{"formula": "monoclinic Zr3NiGe3", "sg": "C2/m", "xc": "r2SCAN", "stiffness coefficient c44 [GPa]": 117, "stiffness coefficient c55 [GPa]": 68.4, "stiffness coefficient c66 [GPa]": 83.1, "stiffness coefficient c15 [GPa]": -5.7, "stiffness coefficient c25 [GPa]": 10.5, "stiffness coefficient c35 [GPa]": 7.0}
{"formula": "Zr3NiN", "sg": "Cmcm", "xc": "r2SCAN", "stiffness coefficient c44 [GPa]": 69.1, "stiffness coefficient c55 [GPa]": 99.5, "stiffness coefficient c66 [GPa]": 77.1}
{"formula": "β-Na2CuP2O7", "xc": "r2SCAN", "stiffness coefficient c46 [GPa]": -0.2}
{"formula": "tetragonal VMn4Al3", "sg": "P4/mmm", "xc": "r2SCAN", "stiffness coefficient c11 [GPa]": 126, "stiffness coefficient c12 [GPa]": 76.0, "stiffness coefficient c13 [GPa]": 73.1, "stiffness coefficient c33 [GPa]": 142, "stiffness coefficient c44 [GPa]": 114, "stiffness coefficient c66 [GPa]": 112}
{"formula": "triclinic FeV2(PO4)3", "sg": "P-1", "xc": "r2SCAN+U", "stiffness coefficient c24 [GPa]": -10.2, "stiffness coefficient c25 [GPa]": -1.7, "stiffness coefficient c26 [GPa]": -23.4, "stiffness coefficient c34 [GPa]": -8.9, "stiffness coefficient c35 [GPa]": -16.1, "stiffness coefficient c36 [GPa]": -4.8}
{"formula": "Rb2KScF6", "sg": "P21/c", "xc": "r2SCAN", "stiffness coefficient c44 [GPa]": 13.5, "stiffness coefficient c55 [GPa]": 12.0, "stiffness coefficient c66 [GPa]": 21.0, "stiffness coefficient c15 [GPa]": -1.5, "stiffness coefficient c25 [GPa]": 1.4, "stiffness coefficient c35 [GPa]": -1.4}
{"formula": "orthorhombic Au3SnBi2", "sg": "Cmcm", "xc": "r2SCAN+rVV10", "stiffness coefficient c11 [GPa]": 109, "stiffness coefficient c12 [GPa]": 86.8, "stiffness coefficient c13 [GPa]": 69.3, "stiffness coefficient c22 [GPa]": 110, "stiffness coefficient c23 [GPa]": 67.6, "stiffness coefficient c33 [GPa]": 162}
{"formula": "Pd8InSb2", "sg": "C2/m", "xc": "r2SCAN", "stiffness coefficient c46 [GPa]": 3.5}
{"formula": "monoclinic YCrTiO6", "sg": "Cc", "xc": "r2SCAN+U", "stiffness coefficient c11 [GPa]": 284, "stiffness coefficient c12 [GPa]": 121, "stiffness coefficient c13 [GPa]": 97.3, "stiffness coefficient c22 [GPa]": 292, "stiffness coefficient c23 [GPa]": 104, "stiffness coefficient c33 [GPa]": 193}
{"formula": "triclinic C6H12N2O7P2", "sg": "P-1", "xc": "r2SCAN+rVV10", "stiffness coefficient c45 [GPa]": 0.9, "stiffness coefficient c46 [GPa]": 0.1, "stiffness coefficient c56 [GPa]": 0.8}
{"formula": "triclinic K4MnMo3O12", "sg": "P-1", "xc": "r2SCAN+U", "stiffness coefficient c24 [GPa]": 6.6, "stiffness coefficient c25 [GPa]": -0.5, "stiffness coefficient c26 [GPa]": 7.8, "stiffness coefficient c34 [GPa]": 0.4, "stiffness coefficient c35 [GPa]": 6.1, "stiffness coefficient c36 [GPa]": 3.2}
{"formula": "Hf4SbAsP2", "sg": "P-6m2", "xc": "r2SCAN", "stiffness coefficient c11 [GPa]": 208, "stiffness coefficient c12 [GPa]": 88.5, "stiffness coefficient c13 [GPa]": 101, "stiffness coefficient c33 [GPa]": 238, "stiffness coefficient c44 [GPa]": 126}
{"formula": "Y6AuTe3Se2", "sg": "C2/m", "xc": "r2SCAN+rVV10", "stiffness coefficient c44 [GPa]": 54.6, "stiffness coefficient c55 [GPa]": 54.3, "stiffness coefficient c66 [GPa]": 40.6, "stiffness coefficient c15 [GPa]": -20.4, "stiffness coefficient c25 [GPa]": 19.9, "stiffness coefficient c35 [GPa]": -1.3}
{"formula": "monoclinic Lu2Ge2O7", "sg": "C2/m", "xc": "r2SCAN", "stiffness coefficient c46 [GPa]": 20.5}
{"formula": "orthorhombic La2Pd3Al2", "sg": "Cmcm", "xc": "r2SCAN", "stiffness coefficient c44 [GPa]": 12.2, "stiffness coefficient c55 [GPa]": 55.2, "stiffness coefficient c66 [GPa]": 3.6}
{"formula": "AuCu3-type YbSn3", "xc": "r2SCAN", "stiffness coefficient c11 [GPa]": 85.5, "stiffness coefficient c12 [GPa]": 40.1, "stiffness coefficient c44 [GPa]": 30.9}
{"formula": "tetragonal ZnBeGe2N4", "sg": "I-4", "xc": "r2SCAN", "stiffness coefficient c11 [GPa]": 295, "stiffness coefficient c12 [GPa]": 138, "stiffness coefficient c13 [GPa]": 148, "stiffness coefficient c33 [GPa]": 314, "stiffness coefficient c44 [GPa]": 172, "stiffness coefficient c66 [GPa]": 164}
{"formula": "monoclinic BaSr2CoF8", "sg": "P2/m", "xc": "r2SCAN+U", "stiffness coefficient c11 [GPa]": 93.4, "stiffness coefficient c12 [GPa]": 51.1, "stiffness coefficient c13 [GPa]": 52.2, "stiffness coefficient c22 [GPa]": 121, "stiffness coefficient c23 [GPa]": 51.7, "stiffness coefficient c33 [GPa]": 126}
{"formula": "tetragonal Sc2FeRh5B2", "sg": "P4/mbm", "xc": "r2SCAN", "stiffness coefficient c11 [GPa]": 342, "stiffness coefficient c12 [GPa]": 140, "stiffness coefficient c13 [GPa]": 157, "stiffness coefficient c33 [GPa]": 330, "stiffness coefficient c44 [GPa]": 107, "stiffness coefficient c66 [GPa]": 117}
{"formula": "orthorhombic SrFe2Ga3", "sg": "Cmcm", "xc": "r2SCAN", "stiffness coefficient c44 [GPa]": 60.3, "stiffness coefficient c55 [GPa]": 40.3, "stiffness coefficient c66 [GPa]": 33.0}
{"formula": "Y2RhIrZn", "sg": "Imm2", "xc": "r2SCAN", "stiffness coefficient c11 [GPa]": 179, "stiffness coefficient c12 [GPa]": 89.5, "stiffness coefficient c13 [GPa]": 111, "stiffness coefficient c22 [GPa]": 189, "stiffness coefficient c23 [GPa]": 61.8, "stiffness coefficient c33 [GPa]": 206}
{"formula": "orthorhombic AgInSbS4", "sg": "Imma", "xc": "r2SCAN", "stiffness coefficient c44 [GPa]": 29.5, "stiffness coefficient c55 [GPa]": 20.5, "stiffness coefficient c66 [GPa]": 9.6}
{"formula": "hexagonal Pd2SbTe2", "sg": "P6_3/mmc", "xc": "r2SCAN+rVV10", "stiffness coefficient c11 [GPa]": 121, "stiffness coefficient c12 [GPa]": 77.2, "stiffness coefficient c13 [GPa]": 42.2, "stiffness coefficient c33 [GPa]": 86.5, "stiffness coefficient c44 [GPa]": 34.9}
{"formula": "MoNi2Rh", "sg": "Pnma", "xc": "r2SCAN", "stiffness coefficient c11 [GPa]": 417, "stiffness coefficient c12 [GPa]": 200, "stiffness coefficient c13 [GPa]": 187, "stiffness coefficient c22 [GPa]": 448, "stiffness coefficient c23 [GPa]": 155, "stiffness coefficient c33 [GPa]": 442}
{"formula": "monoclinic Ba2CaSnTe4", "sg": "P2/m", "xc": "r2SCAN+rVV10", "stiffness coefficient c44 [GPa]": 31.6, "stiffness coefficient c55 [GPa]": 32.1, "stiffness coefficient c66 [GPa]": 22.1, "stiffness coefficient c15 [GPa]": -12.5, "stiffness coefficient c25 [GPa]": 13.3, "stiffness coefficient c35 [GPa]": 0.6}
{"formula": "trigonal Ti3VGe2C2", "sg": "P3m1", "xc": "r2SCAN", "stiffness coefficient c11 [GPa]": 301, "stiffness coefficient c12 [GPa]": 90.0, "stiffness coefficient c13 [GPa]": 112, "stiffness coefficient c33 [GPa]": 320, "stiffness coefficient c44 [GPa]": 139, "stiffness coefficient c14 [GPa]": 1.5}
{"formula": "monoclinic Rb2Ba3Cu2Sb2S10", "sg": "C2/m", "xc": "r2SCAN+rVV10", "stiffness coefficient c46 [GPa]": -2.7}
{"formula": "C4H10K2O12P4Zn2", "sg": "P-1", "xc": "r2SCAN+rVV10", "stiffness coefficient c11 [GPa]": 60.2, "stiffness coefficient c12 [GPa]": 29.2, "stiffness coefficient c13 [GPa]": 29.3, "stiffness coefficient c22 [GPa]": 59.6, "stiffness coefficient c23 [GPa]": 21.8, "stiffness coefficient c33 [GPa]": 73.0}
{"formula": "YScIr2Ge4", "sg": "Immm", "xc": "r2SCAN", "stiffness coefficient c44 [GPa]": 70.2, "stiffness coefficient c55 [GPa]": 39.6, "stiffness coefficient c66 [GPa]": 55.3}
{"formula": "MnHfV2O6", "sg": "P1", "xc": "r2SCAN+U", "stiffness coefficient c45 [GPa]": 0.2, "stiffness coefficient c46 [GPa]": 2.3, "stiffness coefficient c56 [GPa]": -2.0}
{"formula": "triclinic C6H7ClN2O2", "sg": "P-1", "xc": "r2SCAN+rVV10", "stiffness coefficient c11 [GPa]": 27.9, "stiffness coefficient c12 [GPa]": 6.0, "stiffness coefficient c13 [GPa]": 35.2, "stiffness coefficient c22 [GPa]": 19.2, "stiffness coefficient c23 [GPa]": 9.7, "stiffness coefficient c33 [GPa]": 83.5}
{"formula": "rhombohedral Mg2ZrSnO6", "sg": "R3", "xc": "r2SCAN", "stiffness coefficient c11 [GPa]": 307, "stiffness coefficient c12 [GPa]": 124, "stiffness coefficient c13 [GPa]": 102, "stiffness coefficient c33 [GPa]": 269, "stiffness coefficient c44 [GPa]": 99.2, "stiffness coefficient c14 [GPa]": 3.7}